Ca6SnO8 [Fm-3m], (210) facet | DFT-r2SCAN | γ_surf 1.29 J/m2